Calculations on Hg at the In position (site 2 of 2) in In3AlAs2Sb2 in Amm2 (substitution level 1/12) with LDA (remark: doubtful: it includes the strain energy of another functional's geometry) yield a substitution energy E_sub of 0.79 eV.
With r2SCAN+SOC, we obtain for Zr substituting for Sc (site 3 of 3) in Y2Sc3In2N7 in R3m (1 in 9) (remark: doubtful: it includes the strain energy of another functional's geometry) a substitution energy E_sub of 0.23 eV.
Calculations on Ge at the Sn position in Cu2ZnSnS4 in P-42c (substitution level 1/4) with r2SCAN yield a substitution energy E_sub of 0.15 eV.
With r2SCAN, we obtain for Bi at the Zn position in Sr2ZnS3 in Pnma (substitution level 1/8) a substitution energy E_sub of 3.87 eV.